Calculated properties

PBEsol+DMFT gives RuAsO4 [I41md] a largest long-lived d-shell local moment in the paramagnetic state of 0.870 μ_B and a maximum short-time (τ = 0) d-shell moment of 1.438 μ_B.

r2SCAN+SOC predicts that Hf1 N1 Ti2(1 0 0) [Cmmm] (4.6 Å slab) has a density of states N(E) averaged over approximately E_F ± 0.2 eV of 1.278 states/eV per atom.

rVV10 predicts that Li2MgIn [Fm-3m] has a density of states N(E) averaged over approximately E_F ± 0.2 eV of 0.310 states/eV per atom and an avg. Fermi velocity v_F of 10.05 10⁵ m/s.

rev-vdW-DF2 predicts that a freestanding sheet of Hf1 S8 Zr3 [R-3m] (layer count 2) has an energy of cleavage of 0.31 J m-2.